First-principles data

crystal  space group  system  theory  work function [eV]
tetragonal Ta$_{4}$NbC$_{5}$  I4/m, No. 87  (001) surface, 8.9 Å film  v2-sregTM  3.52
Nb$_{2}$Co$_{3}$Sn  -  (10$\bar{1}$0)-oriented film, about 9 Å thick (on the ordered crystal's own axes)  PBEsol  4.32
Ag4Cu  P4/mmm  (110) surface, 4.0 Å film  HSE06  4.15
Ca3Mg2Ag  P4/mmm  (110) surface, 5.2 Å film  PBEsol  2.86